DFT results

| Formula | Symmetry | System | Functional | Remark | Result | lab value |
|---|---|---|---|---|---|---|
| NbWO<sub>4</sub> (niobium tungsten oxide) | P-6m2 | bismuth dopant on a niobium site (Bi<sub>Nb</sub>), 1 in 4 | PBE+D3(BJ) | - | D(E) averaged from about 0.4 eV below to about 0.4 eV above E<sub>F</sub> 0.071 states/eV per atom | - |
| B27 titanium monosilicide | - | (0 1 0) facet, 5.4 Å film | PBEsol | - | specific surface energy 2.2 J/m^2 | - |
| theta-alumina | - | (1 0 0) facet, 11.5 Å film | PBE+D3 | - | computed band gap 4.4 eV | bulk Al2O3 (θ, C2/m): band gap = 7.4 eV |
| intermetallic Ni<sub>3</sub>Fe | I4/mmm | (1 0 0) facet, 5.3 Å film | PBE | - | magnetization M 1.2 μB per atom | - |
| molybdenum disulfide (MoS<sub>2</sub>) | - | two-dimensional crystal | PBE | - | computed maximum bandgap in the neighbourhood of the Fermi energy 1.654 eV; computed occupied-unoccupied gap 1.654 eV | - |
| Bi<sub>2</sub>OS<sub>2</sub> | - | phosphorus dopant on a sulfur site (P<sub>S</sub>) (1-fold site) in a sheet, 12.5% P | PBEsol | doubtful | E<sub>vac</sub> − E<sub>F</sub> 5.1 eV | - |
| intermetallic W<sub>3</sub>Au | Fm-3m | - | RPBE | doubtful: the cell and its end members may not have kept one structure | alloy formation energy referenced to the Im-3m phases of gold and tungsten 566.7 meV per atom | - |
| Sc<sub>5</sub>AlN<sub>6</sub> (scandium aluminum nitride) | C2/m | (1 0 0) facet, 13.2 Å film | HSE06+D3(BJ) | - | valence band maximum below the vacuum level 3.8 eV | - |
| cubic perovskite strontium titanate | - | - | SevenNet-0 (machine-learned potential) | - | bulk elastic modulus 167 GPa | bulk modulus = 174 GPa |
| AgTe3 | Im-3m | - | PET-OMAD-S (machine-learned potential) | - | bulk elastic modulus 58 GPa | - |
| In<sub>3</sub>GaAl<sub>2</sub>N<sub>6</sub> (indium gallium aluminum nitride) | P3m1 | carbon dopant on a nitrogen site (C<sub>N</sub>) (next to 3 Al and 1 In), 1 in 18 | PW91 | doubtful: the moment doesn't fit the electron count, so bands are partly filled on this k-mesh | total magnetic moment per cell 0.645 μB; max. atomic spin moment m<sub>s</sub> 0.058 μB | - |
| NbSe2 | P63/mmc | sheet, 3 layers | r2SCAN | - | D(E) averaged from about 0.2 eV below to about 0.2 eV above E<sub>F</sub> 0.838 states/eV per atom | - |
| InGa5P2As4 | P3m1 | neutral Ga vacancy (site 2 of 5), 36-atom cell | r2SCAN | doubtful | total magnetic moment per cell 0.076 μB; max. atomic spin moment m<sub>s</sub> 0.014 μB | - |
| tetragonal K₄PtNiH₄ | P4/mmm, #123 | - | PET-OMat-S+D3(BJ) (machine-learned potential) | - | ΔH<sub>f</sub> -0.2 eV atom⁻¹ | - |
| niobium monosulfide (NbS) | P-6m2 | (11-20) facet, 8.2 Å film | optB88-vdW | - | E<sub>vac</sub> − E<sub>F</sub> 4.3 eV | - |
| Hf<sub>2</sub>S<sub>3</sub>O | P2<sub>1</sub> | (0 0 1) facet, 19.7 Å film | PBE | - | specific surface energy 0.7 J/m^2 | - |